DFT results

ωB97M(2) with measured sublimation enthalpies predicts that the reaction Ru(cymene)(chd)(g) + 5 HCHO(g) → Ru(s) + 8 C2H2(g) + 5 CO(g) + 8 H2(g) (chd: 1,3-cyclohexadiene, cymene: p-cymene) (remark: the same calculation in ωB97M-V missed its lab check) has an enthalpy of reaction at 298 K of 18.68 eV.
ωB97M-V with measured sublimation enthalpies and rev-vdW-DF2's formation energy of the solid gives the reaction Ti(N(CH3)2)4(g) + 7/2 [AlH(CH3)2]2(g) → TiAl2(s) + 4 Al(N(CH3)2)(CH3)2(g) + AlH2(CH3)(g) + 5 CH4(g) (remark: this method missed its lab check) an enthalpy of reaction at 298 K of -1.88 eV.